Computed values

Rh-Pd-Ni compound RhPd4Ni4, (100)-oriented slab, ca. 8 Å thick, in the ordered crystal's own setting, outermost Ni sites occupied by Au
functional: BEEF-vdW
net moment: 0.43 μB/atom

V-Cr-Fe compound V3CrFe10 (space group Amm2)
functional: PBEsol
net moment: 1.33 μB/atom

La3CoGa3Ge2 (space group P-62m), (10-10) surface, 6.2 Å film
functional: r2SCAN
net moment: 0.06 μB/atom

Li-Er-Ni-Sn compound LiErNiSn (space group F-43m)
functional: PBEsol
net moment: 0.71 μB/atom

MnP-type iron arsenide (space group Pnma), (001) surface, 5.9 Å thick film
functional: HSE06
remark: not the ground state
net moment: 1.37 μB/atom

K2FeRuO6 (potassium iron ruthenium oxide) (space group R3m)
functional: r2SCAN
net moment: 0.18 μB/atom

W-Rh-Pt-Ni compound WRhPt3Ni (space group Cmcm), (110) surface, 8.1 Å thick film
functional: AM05
net moment: 0.10 μB/atom

Fe-Pt-Ni compound FePt4Ni3 (space group I4/mmm), (100) surface, 5.7 Å thick film
functional: HSE06
net moment: 1.06 μB/atom

HfFe4Ge6 (hafnium iron germanide) (space group I-42m), (001) surface, 4.3 Å thick film
functional: r2SCAN
net moment: 1.01 μB/atom

V2Fe3Si (vanadium iron silicide) (space group P6_3/mmc), (10-10) surface, 12.0 Å thick film
functional: PBEsol
remark: doubtful
net moment: 0.67 μB/atom

Np4O3S (space group Pm-3m)
functional: LDA+U
net moment: 2.11 μB/atom

V2Sn3S10 (vanadium tin sulfide) (space group C2/m), two-dimensional crystal, 1L nanosheet
functional: HSE03
net moment: 0.13 μB/atom

MnFe4PtNi2 (space group Cm)
functional: HSE06
net moment: 2.25 μB/atom

MgMnF4 (space group C2/c), (001) surface, 7.3 Å film
functional: r2SCAN+rVV10
net moment: 0.83 μB/atom

ZrCr5MoP4 (zirconium chromium molybdenum phosphide) (space group Amm2)
functional: v2-sregTM
net moment: 0.28 μB/atom

Rh-Pt-Ni-Ga compound RhPtNiGa (space group F-43m), (110) surface, 4.2 Å thick film
functional: PBEsol
net moment: 0.29 μB/atom